First-principles data

LuPtIn (P-62m) by r2SCAN => crystal density 12.93 g/cm³, ΔE vs. competing phases -59 meV atom⁻¹, crystal binding energy relative to isolated atoms 5.22 eV per atom, DOS at EF 0.67 per eV per atom
SrMgIn2O5 (C2/m) by r2SCAN => crystal density 6.19 g/cm³, ΔE vs. competing phases 58 meV atom⁻¹, crystal binding energy relative to isolated atoms 4.85 eV per atom